First-principles data

Crystal & Case & Method & Remark & Reaction energy for dissociation at 0 K [eV] \\
\hline
gas-phase dissociation SnH2(thf)⁺ (in loosely held pieces) → SnH(thf)⁺ + H & thf: tetrahydrofuran & ωB97M-V//ωB97X-D3(BJ) & not checked against measurements & 1.80 \\
dissociation of gas-phase GaClI$_{2}$⁺ into GaClI⁺ and I & - & ωB97M-V//ωB97X-D3(BJ) & not checked against measurements & 0.85 \\
reaction AlCl3⁺(g) → AlCl2⁺(g) + Cl(g) & - & ωB97M-V//ωB97X-D3(BJ) & not checked against measurements & 1.36 \\
gas-phase dissociation SnCl3(dmae)⁺ (rearranged) → SnCl3⁺ + dmae & dmae: 2-dimethylaminoethoxo & ωB97M-V//ωB97X-D3(BJ) & not checked against measurements & 4.14 \\
gas-phase dissociation BBr3(thf)⁺ → BBr3⁺ + THF & thf: tetrahydrofuran & ωB97M-V//ωB97X-D3(BJ) & not checked against measurements & 2.39 \\
the gas-phase dissociation PMe2(SMe)⁻ → PMe2⁻ + SMe & - & ωB97M-V//ωB97X-D3(BJ) & not checked against measurements; the ion is at best metastable & 1.74 \\
the gas-phase dissociation VOF⁻ → VF⁻ + O & - & ωB97M-V//ωB97X-D3(BJ) & not checked against measurements & 6.86 \\
gas-phase dissociation Rh(allyl)(CO)2⁺ → Rh(allyl)(CO) + CO⁺ & - & ωB97M-V//ωB97X-D3(BJ) & not checked against measurements & 8.30 \\
gas-phase dissociation Nb(O)Me2⁻ → Nb(O)Me + CH3⁻ & - & ωB97M-V//ωB97X-D3(BJ) & not checked against measurements; a ground state's spin is unsure & 3.99 \\
gas-phase dissociation BCl(NMe2)⁺ → BCl + NMe2⁺ & - & ωB97M-V//ωB97X-D3(BJ) & not checked against measurements; a ground state's spin is unsure; the ion is taken intact, though it has a lower isomer & 6.11 \\
gas-phase dissociation Mo(OMe)⁺ → Mo⁺ + OCH3 & - & ωB97M-V//ωB97X-D3(BJ) & not checked against measurements & 2.82 \\
the gas-phase dissociation Ru(CO)3(CNMe)⁺ → Ru(CO)3⁺ + CNMe & CNMe: methyl isocyanide & ωB97M-V//ωB97X-D3(BJ) & not checked against measurements; far from the other functionals & 2.69 \\
the gas-phase dissociation Se(CF3)Cl⁺ → Se(CF3) + Cl⁺ & - & ωB97M-V//ωB97X-D3(BJ) & not checked against measurements & 5.94 \\
gas-phase dissociation TiF(NMe2)⁻ → Ti(NMe2)⁻ + F & - & ωB97M-V//ωB97X-D3(BJ) & not checked against measurements & 6.38 \\
reaction RuOF4⁺(g) → RuF4(g) + O⁺(g) & - & ωB97M-V//ωB97X-D3(BJ) & not checked against measurements & 4.78 \\
gas-phase dissociation RuCpEt(CO)⁻ (rearranged) → RuEt(CO)⁻ + Cp & - & ωB97M-V//ωB97X-D3(BJ) & not checked against measurements; a ground state's spin is unsure & 4.11 \\
gas-phase dissociation Hf(MeCp)(NMe2)⁺ (rearranged) → Hf(MeCp) + NMe2⁺ & - & ωB97M-V//ωB97X-D3(BJ) & not checked against measurements; a ground state's spin is unsure; the ion is taken intact, though it has a lower isomer & 7.22 \\
the gas-phase dissociation C6H5F⁺ → Ph⁺ + F & parent molecule: fluorobenzene & ωB97M-V//ωB97X-D3(BJ) & not checked against measurements & 4.58 \\
gas-phase dissociation ZnMeCl⁻ → ZnCl + CH3⁻ & - & ωB97M-V//ωB97X-D3(BJ) & not checked against measurements & 3.32 \\
gas-phase dissociation RhCp(C2H4)⁺ → Rh(C2H4)⁺ + Cp & - & ωB97M-V//ωB97X-D3(BJ) & not checked against measurements & 3.56 \\
breakup of the free negative ion GaBr$_{2}$I⁻ into GaBr$_{2}$ and I⁻ fragments & - & ωB97M-V//ωB97X-D3(BJ) & not checked against measurements & 1.91 \\
gas-phase dissociation GeMeI3⁺ (rearranged) → GeMeI2⁺ + I & - & ωB97M-V//ωB97X-D3(BJ) & not checked against measurements & 0.78 \\
gas-phase dissociation Fe(allyl)⁻ → Fe + allyl⁻ & - & ωB97M-V//ωB97X-D3(BJ) & not checked against measurements & 1.51 \\
gas-phase dissociation Zn(EtCp)2⁻ (rearranged) → Zn(EtCp) + EtCp⁻ & - & ωB97M-V//ωB97X-D3(BJ) & not checked against measurements & 1.26 \\